{"compound": "monoclinic Mg4CdZnSe6", "space_group": "P2/m", "system": "neutral vacant Mg site (site 1 of 2), 24-atom cell, μi = μi(pure element)", "method": "r²SCAN+SOC", "remark": "doubtful: it includes the strain energy of another functional's geometry", "formation energy [eV]": 4.3}
{"compound": "monoclinic W5Mo7", "space_group": "C2/m", "system": "Nb substitutional on W (next to 6 Mo and 2 W), 1 out of 15", "method": "GGA-PBEsol", "substitution energy [eV]": -0.4}
{"compound": "orthorhombic MgCd4Zn2Te7", "space_group": "Imm2", "system": "neutral Mg on the Zn site (site 1 of 2), 28-atom cell, μi = μi(pure element)", "method": "GGA-PBEsol", "formation energy [eV]": -0.9}
{"compound": "cubic Mo3Ni", "space_group": "Pm-3n", "system": "neutral vacant Ni site, 32-atom host supercell, Mo-rich regime", "method": "MACE-MPA-0 (machine-learned potential)", "formation energy [eV]": 2.3}
{"compound": "SnSSe", "space_group": "C2/c", "method": "rVV10", "calculated smallest direct gap [eV]": 0.677}
{"compound": "trigonal MgPb3Sn2Se6", "space_group": "P3m1", "system": "neutral Mg on the Sn site (site 1 of 2), 36 atoms/cell", "method": "r2SCAN meta-GGA", "mean outward shift of the defect site's first shell of neighbours [Å]": -0.177, "largest shift of a host atom [Å]": 0.195}
{"compound": "trigonal RuGa2Al6", "space_group": "P31m", "system": "neutral Ru on the Al site (13-fold site), 27-atom cell, μi = μi(pure element)", "method": "r²SCAN-L", "remark": "doubtful: it includes the strain energy of another functional's geometry", "formation energy [eV]": -0.3}
{"compound": "monoclinic MoIr4Cu3Al4(100)", "space_group": "C2", "system": "12.2 Å thin film", "method": "vdW-DF", "work function [eV]": 4.5}
{"compound": "CuSO4", "system": "neutral vacant Cu site in a sheet, 24 atoms/cell", "method": "HSE06 hybrid DFT", "calculated widest gap near the Fermi level [eV]": 3.506, "calculated gap between filled and empty levels [eV]": 2.322, "net spin moment of the cell [μB]": 1, "largest spin moment on one atom [μB]": 0.758}
{"compound": "Sc2ZnN", "space_group": "Cmcm", "system": "(001) surface, 6.6 Å film", "method": "HISS", "density of states within about 0.2 eV of the Fermi level [states/eV per atom]": 0.637}
{"compound": "orthorhombic WAg(100)", "space_group": "Cmme", "system": "6.3 Å thin film", "method": "DFT-LDA", "remark": "doubtful: it includes the strain energy of another functional's geometry", "surface energy [J/m2]": 2.3}
{"compound": "orthorhombic Li2CdSiO4", "space_group": "Pmn21", "system": "Bi substitutional on Si, 1 out of 4", "method": "r2SCAN meta-GGA", "lattice constant a [Å]": 6.620, "lattice constant b [Å]": 5.464, "lattice constant c [Å]": 5.144, "mean distance from the doped site to its 4 nearest neighbours [Å]": 2.096, "change in volume per atom [%]": 6.385}
{"compound": "KInIBr2", "space_group": "P1", "method": "SCAN+rVV10", "remark": "doubtful: it includes the strain energy of another functional's geometry", "energy of mixing from KInI3 and KInBr3 in the R3 structure [meV/atom]": 3.767}
{"compound": "orthorhombic Pt3Ni", "space_group": "Pmmm", "method": "PET-OMat-S (machine-learned potential)", "volume [Å³/atom]": 15}
{"compound": "orthorhombic FeCoNi3(001)", "space_group": "Cmcm", "system": "5.2 Å thin film", "method": "r2SCAN meta-GGA", "net magnetic moment [μB/atom]": 1.5}
{"compound": "tetragonal ordered Ba0.75Sr0.25Mg", "space_group": "P4/mmm", "system": "neutral vacant Mg site (8-fold site), 32-atom cell, μi = μi(pure element)", "method": "HSE06 hybrid DFT", "remark": "doubtful: it includes the strain energy of another functional's geometry", "formation energy [eV]": 0.5}